Relaxed structures from a DFT study of interstitial C next to interstitial F in SiC (P63mc); 4H polytype

They can include metastable forms, forms that only their symmetry keeps from distorting, and reference structures, such as a clean host or a free molecule. Many lattices were held, and may come from another functional. Learned potentials proposed many of the starting structures, and made any amorphous part.

A supercell with the defect (81 C, 1 F and 80 Si atoms, charge -3), relaxed in r2SCAN:
162
Lattice="-6.1558 10.6622 0 7.6948 -2.6655 -10.0772 -12.3116 -5.3311 0" pbc="T T T"
Si -6.136 -5.318 -10.072
Si -4.621 -2.652 -10.055
Si 4.627 -2.665 -10.075
Si -1.527 -2.648 -10.067
Si -6.147 -0.016 -10.063
Si -4.631 2.672 -10.076
Si -0.02 5.301 -10.075
Si 3.084 5.31 -10.074
Si -7.682 2.598 -10.011
Si 1.52 7.918 -10.011
C -6.157 -5.332 -8.185
C -3.078 -5.345 -8.238
C -7.678 -2.658 -8.215
C -4.609 -2.652 -8.17
C -1.539 -2.655 -8.18
C 1.536 -2.673 -8.204
C 4.609 -2.668 -8.185
C -9.223 0.003 -8.196
C -6.142 -0.001 -8.171
C -3.076 0.006 -8.186
C -0.001 0.002 -8.2
C 3.079 -0.003 -8.205
C -4.617 2.666 -8.182
C -1.556 2.672 -8.217
C 1.538 2.675 -8.204
C -6.159 5.333 -8.187
C -3.084 5.33 -8.19
C -0.021 5.329 -8.197
C -10.801 2.64 -8.139
C -7.669 2.646 -8.137
Si -4.595 -6.211 -7.581
Si -6.148 -3.553 -7.561
Si -3.077 -3.593 -7.59
Si -0.007 -3.554 -7.563
Si -7.69 -0.888 -7.556
Si 1.538 -0.897 -7.567
Si 4.619 -0.885 -7.552
Si -3.078 1.779 -7.555
Si -0.019 1.786 -7.584
Si 3.098 1.784 -7.586
Si -4.627 4.445 -7.556
Si -1.545 4.439 -7.555
Si -7.723 4.453 -7.582
Si 1.537 4.468 -7.576
Si -3.085 7.108 -7.557
Si -4.607 -0.89 -7.54
Si -1.539 -0.887 -7.547
Si -9.234 1.779 -7.545
Si -6.145 1.773 -7.528
Si -0.018 7.102 -7.532
C -7.702 -6.218 -5.664
C -3.081 -3.558 -5.675
C -9.177 -3.527 -5.742
C -6.151 -3.547 -5.666
C -7.69 -0.873 -5.66
C -1.54 -0.891 -5.66
C 1.538 -0.936 -5.699
C -10.771 -0.817 -5.727
C -12.328 1.783 -5.651
C -9.229 1.798 -5.658
C -3.084 1.779 -5.662
C -0.06 1.806 -5.743
C -10.781 4.448 -5.667
C -7.694 4.449 -5.668
C -4.617 4.442 -5.659
C -1.543 4.449 -5.661
C -6.16 7.101 -5.663
C -3.081 7.101 -5.66
C -4.612 -0.882 -5.648
C -6.147 1.779 -5.64
Si 1.544 2.717 -5.103
Si -9.241 5.33 -5.052
Si -6.166 -5.329 -5.041
Si -7.7 -2.658 -5.049
Si -4.613 -2.668 -5.046
Si -1.548 -2.671 -5.046
Si -12.308 0.008 -5.02
Si -9.235 0.024 -5.032
Si -6.153 0.003 -5.026
Si -3.065 0.001 -5.028
Si 0.021 0.009 -5.017
Si 3.055 0.013 -5.018
Si -13.856 2.674 -5.03
Si -10.781 2.675 -5.041
Si -7.692 2.681 -5.038
Si -4.61 2.664 -5.03
Si -1.531 2.669 -5.044
Si -6.161 5.329 -5.043
Si -3.071 5.329 -5.032
Si -4.619 7.988 -5.038
F 1.521 1.025 -4.271
C -10.733 -2.109 -3.366
C -7.718 -2.672 -3.157
C -4.628 -2.668 -3.155
C -9.172 0.124 -3.152
C -1.507 2.643 -3.159
C -10.776 2.682 -3.151
C -7.669 2.708 -3.15
C -9.25 5.319 -3.156
C -6.152 5.328 -3.152
C -7.732 7.933 -3.155
C -9.161 -5.467 -3.1
C -0.09 -0.174 -3.106
C -6.151 0.004 -3.141
C -3.07 -0.004 -3.14
C -12.351 0.07 -3.141
C -13.844 2.648 -3.149
C -4.601 2.662 -3.144
C -12.325 5.339 -3.146
C -3.071 5.318 -3.144
C -4.617 7.961 -3.14
Si -7.735 -4.453 -2.495
Si -6.175 -1.787 -2.525
Si -3.084 -1.788 -2.525
Si -12.291 -1.746 -2.504
Si -9.211 -1.669 -2.538
Si -13.845 0.904 -2.516
Si -10.775 0.902 -2.524
Si -7.668 0.944 -2.519
Si -4.603 0.879 -2.519
Si -1.495 0.865 -2.493
Si -15.355 3.489 -2.496
Si -3.043 3.535 -2.523
Si -12.319 3.559 -2.523
Si -9.237 3.553 -2.526
Si -6.137 3.564 -2.52
Si -10.788 6.216 -2.529
Si -7.714 6.187 -2.526
Si -4.61 6.2 -2.52
Si -6.204 8.787 -2.5
Si -10.789 -4.784 -2.366
C -10.844 -3.077 -2.239
C -6.151 -1.782 -0.63
C -12.372 -1.698 -0.595
C -9.174 -1.701 -0.628
C -13.847 0.9 -0.621
C -10.77 0.899 -0.616
C -7.677 0.915 -0.626
C -4.61 0.883 -0.626
C -1.52 0.879 -0.597
C -15.369 3.502 -0.601
C -3.076 3.544 -0.629
C -12.314 3.558 -0.62
C -9.237 3.552 -0.629
C -6.149 3.556 -0.627
C -13.87 6.219 -0.599
C -10.784 6.221 -0.633
C -7.71 6.195 -0.631
C -4.613 6.202 -0.627
C -6.18 8.812 -0.604
C -9.236 8.879 -0.628
C -10.778 -4.686 -0.457
Si -10.778 -2.742 -0.379
Si -7.713 -2.648 -0.002
Si -15.373 -0.005 -0.013
Si -6.156 -0.003 -0.011
Si -10.775 2.665 0
Si -7.689 2.671 -0.004
Si -4.61 2.662 -0.008
Si -9.251 5.325 -0.013
Si -6.155 5.328 -0.004
Si -10.778 7.997 -0.005
